DFT results

1. Mo(110) + (2×1)-O(3-fold hollow) at θ = 1/2, RuO4 adsorbed, 1.12 nm² cell, gas at 10 Pa: transition-state theory on optB88-vdW//r2SCAN+rVV10 (remark: not checked against measurements; includes a rearrangement of the surface; the adsorbed molecule has a nearly broken bond) log₁₀ of the equilibrium fractional surface coverage of the undissociated molecule at 250 °C, reactions excluded 0.0